First-principles data

At the DFT (r2SCAN) level, ruthenium diboride(100) surface in Pmmn (t_film = 7.1 Å) shows a surface energy of 2.7 J/m².
At the Stillinger-Weber (force field) level, cubic cadmium sulfide(110) surface in F-43m (t_film = 14.5 Å) shows a surface energy of 0.9 J/m².
According to WC, dicobalt boride(101) surface in I4/mcm (t_film = 6.4 Å) (remark: doubtful: it includes the strain energy of another functional's geometry) has a surface energy of 3.1 J/m².
According to MACE-MPA-0 (machine-learned potential), Cu4TiS4(001) surface in I-42m (t_film = 20.9 Å) has a surface energy of 0.3 J/m².